DFT results

tetragonal Ga₃InPd₄Y₂ in P4̄m2 was studied in r²SCAN, where its unscreened plasma energy of free electrons equals 4.86 eV, its least unscreened plasma energy over polarisations equals 3.97 eV, its lowest plasmon equals 13.06 eV, its plasmonic quality −ε1/ε2 at 633 nm equals 0.89, its sunlight absorbed by an opaque piece equals 35 % and its daylight through a 10 nm film equals 44 %.
Ti4N in Cmmm was studied in r²SCAN, where its unscreened plasma energy of free electrons equals 2.73 eV, its least unscreened plasma energy over polarisations equals 2.25 eV, its lowest plasmon equals 15.51 eV, its sunlight absorbed by an opaque piece equals 45 %, its daylight through a 10 nm film equals 21 % and its width of hyperbolic range equals 0.00 eV.
Within r2SCAN+rVV10, hexagonal Ba₂CuRh in P6₃/mmc is found to have a unscreened plasma energy of free electrons of 2.01 eV, a least unscreened plasma energy over polarisations of 1.73 eV, a lowest plasmon of 7.51 eV, a sunlight absorbed by an opaque piece of 53 %, a daylight through a 10 nm film of 36 % and a width of hyperbolic range of 0.00 eV.
orthorhombic AsAuPd₂ in Cmcm was studied in r²SCAN, where its unscreened plasma energy of free electrons equals 4.18 eV, its least unscreened plasma energy over polarisations equals 3.68 eV, its plasmonic quality −ε1/ε2 at 633 nm equals 0.26, its sunlight absorbed by an opaque piece equals 39 %, its daylight through a 10 nm film equals 28 % and its width of hyperbolic range equals 0.00 eV.
tetragonal RhRu₄Ta₅ in P4/mmm was studied in r²SCAN, where its unscreened plasma energy of free electrons equals 5.07 eV, its least unscreened plasma energy over polarisations equals 4.15 eV, its lowest plasmon equals 15.45 eV, its sunlight absorbed by an opaque piece equals 40 %, its daylight through a 10 nm film equals 17 % and its width of hyperbolic range equals 0.00 eV.
SrLa2Ag6 in P6/mmm was studied in r²SCAN, where its unscreened plasma energy of free electrons equals 4.22 eV, its least unscreened plasma energy over polarisations equals 3.59 eV, its lowest plasmon equals 9.75 eV, its plasmonic quality −ε1/ε2 at 633 nm equals 0.80, its sunlight absorbed by an opaque piece equals 34 % and its daylight through a 10 nm film equals 41 %.
Within r²SCAN, NiSnP in P21/c is found to have a unscreened plasma energy of free electrons of 2.11 eV, a least unscreened plasma energy over polarisations of 1.68 eV, a lowest plasmon of 17.85 eV, a sunlight absorbed by an opaque piece of 43 %, a daylight through a 10 nm film of 14 % and a width of hyperbolic range of 0.00 eV.
Within r²SCAN, rhombohedral AsSSn₂ in R3̄m is found to have a unscreened plasma energy of free electrons of 5.74 eV, a lowest plasmon of 1.13 eV, a width of clear window above plasmon of 0.00 eV, a sunlight absorbed by an opaque piece of 39 %, a daylight through a 10 nm film of 8 % and a width of hyperbolic range of 0.00 eV.
orthorhombic Ag₅Se₄Sr in Immm was studied in r²SCAN, where its unscreened plasma energy of free electrons equals 2.16 eV, its least unscreened plasma energy over polarisations equals 1.12 eV, its lowest plasmon equals 12.02 eV, its sunlight absorbed by an opaque piece equals 74 %, its daylight through a 10 nm film equals 71 % and its width of hyperbolic range equals 0.00 eV.
cubic Ag₄AuCa in F4̄3m was studied in r²SCAN, where its unscreened plasma energy of free electrons equals 5.48 eV, its lowest plasmon equals 9.09 eV, its plasmonic quality −ε1/ε2 at 633 nm equals 1.3, its sunlight absorbed by an opaque piece equals 29 %, its daylight through a 10 nm film equals 40 % and its mean interband ε2 from 800 to 2500 nm equals 35.
NbSe4 in P4/mcc was studied in r²SCAN, where its unscreened plasma energy of free electrons equals 2.84 eV, its least unscreened plasma energy over polarisations equals 2.19 eV, its lowest plasmon equals 1.17 eV, its width of clear window above plasmon equals 0.12 eV, its sunlight absorbed by an opaque piece equals 61 % and its daylight through a 10 nm film equals 37 %.
orthorhombic AlPt₂Rh in Cmmm was studied in r²SCAN, where its unscreened plasma energy of free electrons equals 6.12 eV, its least unscreened plasma energy over polarisations equals 5.28 eV, its lowest plasmon equals 14.55 eV, its plasmonic quality −ε1/ε2 at 633 nm equals 0.27, its sunlight absorbed by an opaque piece equals 33 % and its daylight through a 10 nm film equals 21 %.